1. Ga₉Sr₅ (R3̄m), Y replacing Sr (Y_{Sr}) (16-fold site), 1 in 10: vdW-DF-C09 (remark: doubtful: it includes the strain energy of another functional's geometry) substitution energy E_sub -0.10 eV
2. 2Ha-TaSe₂, Pt replacing Ta (Pt_{Ta}), 1 in 8: r²SCAN+rVV10 (remark: doubtful: it includes the strain energy of another functional's geometry) substitution energy E_sub 1.87 eV
3. BaZrO3 (I4/mcm), C substituting for O (6-fold site), 1 in 24: r²SCAN a 5.935 Å, c-axis lattice parameter 8.545 Å, average nearest-neighbor distance at the 2-coordinate dopant site 2.271 Å, lattice volume change on a per-atom basis 1.233 %
4. B20 CoSi, vanadium replacing Co, 1 in 16: MS-PBEl (remark: doubtful: it includes the strain energy of another functional's geometry) substitution energy E_sub 1.46 eV
5. Ni₄Rh(1 0 1) surface (I4/m), 9.0 Å film: HSE06 (remark: doubtful: the cells may be in different spin or electronic states, so their differences needn't come from the stated change) workfunction 4.30 eV
6. Pb₄SSeTe₂(0 1 0) surface (Cm), 11.0 Å film: r²SCAN ionization potential 4.74 eV
7. HgIn₂Te₂ (P1̄), neutral Te self-interstitial (Teᵢ), 30-atom cell: HSE06 (remark: doubtful: a label or description may not fit the structure that was computed) DOS within ~0.4 eV of E_F 0.290 states/eV per atom
8. La3Pd6Zn2Al, (10-10) film, about 10 Å thick (on the ordered crystal's own axes): AM05 DOS within ~0.2 eV of E_F 0.561 states/eV per atom
9. D022 Al₃Nb, Be replacing Al (Be_{Al}) (site 1 of 2), 16.7% Be: r²SCAN-L DOS within ~0.4 eV of E_F 0.319 states/eV per atom
10. Cu₂SrO₄ (I4₁/a), Pt replacing Cu (Pt_{Cu}), 1 in 8: PBEsol calculated width of the largest electronic gap close to E_F 0.245 eV, calculated HOMO-LUMO energy gap ΔE_HL 0.245 eV
11. RuKO₃(101̄1) surface (R3̄m), 8.9 Å film: PBEsol+DMFT largest screened d-shell local moment in the paramagnetic phase 0.457 Bohr magnetons, maximum short-time (τ = 0) d-shell moment 1.629 Bohr magnetons, mass enhancement factor 1.400
12. CuRh₉Mn₂ (P4/mmm), neutral Mn-on-Cu antisite defect (Mn_{Cu}), 48-atom cell, from the pure elements: MACE-MPA-0 (machine-learned potential) ΔE_f -0.93 eV
13. Zn₄HgSTe₄ (Imm2): SOGGA electron band mass 0.06 m₀
14. GaV₄MgC₂(112̄0) surface (P6̄m2), 7.3 Å film: HSEsol DOS within ~0.2 eV of E_F 0.476 states/eV per atom
15. Ba4ScNb3O12 (Im-3m): r²SCAN a 8.220 Å
16. GaCrB₂O₆ (R3̄), neutral Ga-site vacancy (V_{Ga}), 40-atom cell: mBEEF cell spin magnetic moment 8.999 Bohr magnetons, highest spin moment of any atom 2.914 Bohr magnetons
17. Hg₅Mg₂Te₇ (Cm), Al replacing Hg (Al_{Hg}) (site 1 of 5), 1 in 15: r²SCAN a 8.052 Å, b-axis length 4.656 Å, c-axis lattice parameter 26.30 Å, average nearest-neighbor distance at the 4-coordinate dopant site 2.670 Å, lattice volume change on a per-atom basis 0.034 %
18. Mg5Rh6Bi (Cmmm), (010) surface, 19.8 Å film: N12 (remark: doubtful: it includes the strain energy of another functional's geometry) surface formation energy 1.81 J/m²
19. IrCu2 (P-3m1): r²SCAN volume per atom 12.7 Å³/atom
20. Ga₂In₂S₃Te₃, P replacing S (P_{S}) (site 1 of 3) in a sheet, 1 in 6: PBEsol (remark: doubtful) workfunction 5.54 eV
21. Sn₃Al₂Zn₃N₈ (Pm), Pb replacing Sn (Pb_{Sn}) (site 1 of 3), 1 in 6: PBEsol DOS within ~0.4 eV of E_F 0.150 states/eV per atom
22. LiH₂SeI (Pmma), neutral Li self-interstitial (Liᵢ), 40-atom cell: r²SCAN+D3(BJ) cell spin magnetic moment 1 Bohr magnetons, highest spin moment of any atom 0.173 Bohr magnetons
23. NbW3 (Immm): PET-OMAD-S (machine-learned potential) Hill shear modulus 97.86 GPa, Young's modulus E in the Hill approximation 260.6 GPa, isotropic Poisson ratio (VRH) 0.331, polycrystalline longitudinal elastic wave velocity v_l 4.831 km/s, isotropic aggregate V_S 2.426 km/s, elastic-constant Debye temperature T_D 320.9 K
24. Ge₅Si₃C₆ (P1): optPBE-vdW DOS within ~0.4 eV of E_F 0.109 states/eV per atom